Formula & System & Functional & Remark & Result \\
\hline
GaN(0001) with NH2 (θ = 3/4) and NH3 (θ = 1/4) coadsorbed on separate top-layer Ga atoms & C atom (in C2H3O2, which has no bond to the surface; bonded to 2 O and C) of reacted acetic acid (split into C2H3O2 (with no bond to the surface) and H (on N)), at a coverage of 0.95/nm² & r²SCAN+rVV10 & the slab has an unscreened polarization field; other products may be lower & shortest bond length C-O 1.25 Å; longest bond length C-O 1.28 Å; bond length C-C 1.51 Å; height above the adsorbate-free surface's top heavy atom 2.7 Å \\
clean (11-20) surface of the 4H polytype of SiC & C atom (bonded to 2 O and C, and to C of the surface) of intact adsorbed acetic acid, at a coverage of 0.93/nm² & r²SCAN+rVV10 & at best metastable, as a reacted form is lower & shortest bond length C-O 1.40 Å; longest bond length C-O 1.45 Å; bond length C-C 1.51 Å; bond length C-C (to the surface) 1.59 Å; height above the adsorbate-free surface's top heavy atom 1.4 Å \\